First-principles data

Crystal & Symmetry & System & Theory & net magnetization [μB per atom] \\
\hline
MnFe2Pd2Ni7 & Pmm2 & -3% biaxial strain in the (001) plane & vdW-DF & 1.16 \\